Computed values

triclinic Cs3Zn4Sb5O18 [No. 2]; r²SCAN+rVV10; shear modulus: 25.6 GPa; Young's modulus: 67.9 GPa
tetragonal Mo5B3 [No. 140], ISPIN = 1; r2SCAN meta-GGA; shear modulus: 178 GPa; Young's modulus: 449 GPa
tetragonal ordered K0.5Na0.5Ru2As2 [No. 123]; r2SCAN meta-GGA; shear modulus: 36 GPa; Young's modulus: 92 GPa
hexagonal Ni6Si2B [No. 189]; r2SCAN meta-GGA; shear modulus: 87 GPa; Young's modulus: 232 GPa
tetragonal Ti5MoSi4 [No. 83]; r2SCAN meta-GGA; shear modulus: 114.3 GPa; Young's modulus: 279 GPa
CaRh2B2 [Fddd]; r2SCAN meta-GGA; shear modulus: 57 GPa; Young's modulus: 154 GPa
cubic ScPd2Cd [No. 225]; r2SCAN meta-GGA; shear modulus: 25 GPa; Young's modulus: 71 GPa
tetragonal ErMg2 [No. 139]; GGA-PBE; shear modulus: 22 GPa; Young's modulus: 56 GPa
BaMgAg [Pnma]; GGA-PBE; shear modulus: 9 GPa; Young's modulus: 25 GPa
tetragonal LaCuSb2 [No. 129]; r2SCAN meta-GGA; shear modulus: 28 GPa; Young's modulus: 73 GPa
tetragonal Ra2HfWO6 [No. 127]; r²SCAN+U; shear modulus: 95.5 GPa; Young's modulus: 241 GPa
Rb2Zr(BO3)2 [R-3m]; r²SCAN+rVV10; shear modulus: 40.1 GPa; Young's modulus: 103 GPa
monoclinic WGeP [No. 12]; r2SCAN meta-GGA; shear modulus: 123.9 GPa; Young's modulus: 303 GPa
FeSiO3 [Pnma]; r2SCAN meta-GGA; shear modulus: 158 GPa; Young's modulus: 396 GPa [experiment: FeSiO3 (ferrosilite, Pbca): shear modulus 54 GPa]
hexagonal ScIr3B4 [No. 176]; r2SCAN meta-GGA; shear modulus: 115 GPa; Young's modulus: 302 GPa
monoclinic Y5Sc2B13 [No. 6]; GGA-PBE; shear modulus: 114 GPa; Young's modulus: 270 GPa
monoclinic thallium antimony sulfide (TlSbS2) [No. 14]; r2SCAN meta-GGA; shear modulus: 11 GPa; Young's modulus: 29 GPa
monoclinic Al(OH)F2 [No. 15]; r2SCAN meta-GGA; shear modulus: 75 GPa; Young's modulus: 165 GPa
orthorhombic silicon diphosphide [No. 62]; r²SCAN+rVV10; shear modulus: 25 GPa; Young's modulus: 59 GPa
rock-salt holmium monotelluride [No. 225]; r2SCAN meta-GGA; shear modulus: 25 GPa; Young's modulus: 67 GPa
tetragonal Rh3Tl4In2 [No. 140]; r2SCAN meta-GGA; shear modulus: 33 GPa; Young's modulus: 87 GPa
NaTl3V2O6F2 [P-3m1]; r²SCAN+rVV10; shear modulus: 16 GPa; Young's modulus: 43 GPa
cubic perovskite BaMoO3; r2SCAN meta-GGA; shear modulus: 96 GPa; Young's modulus: 245 GPa [experiment: shear modulus 94 GPa (cubic perovskite)]
rhombohedral Tm3Co4Ni3B2 [No. 160]; GGA-PBE; shear modulus: 75 GPa; Young's modulus: 193 GPa